DFT-LDA gives a sheet of 2H-NbS2 in No. 194 (3 layers) a cleaving energy of 0.3 J/m^2.
DFT-LDA predicts that a sheet of 2H-WTe2 (2 layers) has a cleaving energy of 0.4 J/m^2.
PBE+D3(BJ) predicts that a sheet of SnSSe in No. 156 (5 layers) has a cleaving energy of 0.4 J/m^2.
PBE+D3(BJ) gives a sheet of VHfS4 in No. 10 (2 layers) a cleaving energy of 0.5 J/m^2.
PBE+D3(BJ) gives a sheet of NiCoO4 in No. 10 (2 layers) a cleaving energy of 0.4 J/m^2.
PET-OMat-S+D3(BJ) (machine-learned potential) predicts that a sheet of WSSe in No. 160 (1 layer) has a cleaving energy of 0.6 J/m^2.
r2SCAN+rVV10 gives a sheet of PbBr2 in No. 156 (2 layers) a cleaving energy of 0.2 J/m^2.
r2SCAN+D3(BJ) predicts that a sheet of ordered GaSe0.5S0.5 in No. 156 (1 layer) has a cleaving energy of 0.3 J/m^2.
PBE+D3(BJ) gives a sheet of GaIn2Se3 in No. 1 (1 layer) a cleaving energy of 0.3 J/m^2.
PBE+D3(BJ) gives a sheet of SnCuO2 in No. 99 (4 layers) a cleaving energy of 0.4 J/m^2.
PET-OMat-S+D3(BJ) (machine-learned potential) predicts that a sheet of InTe in No. 194 (3 layers) has a cleaving energy of 0.3 J/m^2.
PBE+D3(BJ) predicts that a sheet of VS2 in No. 164 (3 layers) has a cleaving energy of 0.6 J/m^2.
PBE+D3(BJ) gives a sheet of CdI2-type MgBr2 in No. 164 (3 layers) a cleaving energy of 0.2 J/m^2.
PBE+D3(BJ) gives a sheet of ZnCd2Cl6 in No. 12 (2 layers) a cleaving energy of 0.2 J/m^2.
r2SCAN+rVV10 predicts that a sheet of SnPS3 in No. 148 (1 layer) has a cleaving energy of 0.2 J/m^2.
optB88-vdW predicts that a sheet of ordered In0.75Ga0.25Se in No. 6 (1 layer) has a cleaving energy of 0.3 J/m^2.